Simulation summary

formula & symmetry & case & method & remark & result \\
\hline
Sn$_{3}$La$_{10}$Sb$_{3}$ & P-62m & neutral Sn-site vacancy, vs. pure elements, 32 atoms/cell & DFT (r2SCAN) & - & defect formation energy 3.31 eV \\
ordered Ge$_{1.5}$Si$_{2.5}$C$_{3}$ & P1 & S-on-C substitution (site 6 of 6), 1 out of 12 & DFT (r2SCAN) & - & energy of substitution 2.26 eV \\
Ge4SiC & I-4m2 & Sb substituting for Ge (next to 2 C and 2 Ge), 1 in 20 & DFT (LDA) & - & energy of substitution 0.93 eV \\
BiPd$_{2}$ (10-10) surface & P-62m & film 13.3 angstroms in thickness & DFT (PBEsol) & - & γ$_{surf}$ 0.97 J/m2 \\
B4N3P & Amm2 & C substituting for P, 1 in 8 & TPSS & doubtful: it includes the strain energy of another functional's geometry & energy of substitution -3.03 eV \\
YIrSi & Pnma & (010) surface, 4.2 Å film & hybrid DFT (HSE06) & - & workfunction 2.67 eV \\
Pd$_{9}$Hf$_{2}$La & P4/mmm & Pt-on-Pd substitution (site 1 of 4), 1 out of 18 & DFT (r2SCAN) & - & energy of substitution -0.23 eV \\
Zr$_{3}$C$_{2}$ & Immm & - & DFT (r2SCAN) & - & Debye temperature from elastic constants 554.6 K \\
InSc$_{2}$N & Cmcm & - & hybrid DFT (HSE06) & - & computed bandgap 0.00 eV \\
IrRu$_{4}$ & R-3m & - & r2SCAN+SOC & - & N(E) within ~0.2 eV of E$_{F}$ 0.963 states/eV per atom \\
W4Ni9 & R-3m & (10-11) surface, 3.9 Å film & DFT (r2SCAN) & - & workfunction 4.83 eV \\
Ga$_{3}$PtSc$_{2}$YGe$_{2}$ & Amm2 & neutral Ge-site vacancy, 36-atom supercell & TM & - & N(E) within ~0.4 eV of E$_{F}$ 0.419 states/eV per atom \\
YScIn2N4 & P2/m & neutral In vacancy (site 1 of 2), 32-atom cell & PBEsol+SOC & - & total magnetization of the cell 2.942 μB; largest atomic spin magnetic moment 0.256 μB; largest orbital moment magnitude on any atom 0.001 μB \\
In$_{3}$Ir$_{2}$Ti$_{3}$ & P-62m & - & r2SCAN+SOC & - & N(E) within ~0.4 eV of E$_{F}$ 0.444 states/eV per atom \\
Sc6As2S & C2/m & (010) surface, 5.6 Å film & hybrid DFT (HSE06) & - & workfunction 3.44 eV \\
CaCuO2 & Cmmm & (110) surface, 8.1 Å film & HISS & - & N(E) within ~0.2 eV of E$_{F}$ 0.154 states/eV per atom \\